Computed values

ZrWMo (space group Imma)
functional: r2SCAN
D_calc: 11.17 g/cm^3
energy above the convex hull of competing phases: 4 meV per atom
cohesive energy: 6.56 eV per atom
D(EF): 0.46 per eV per atom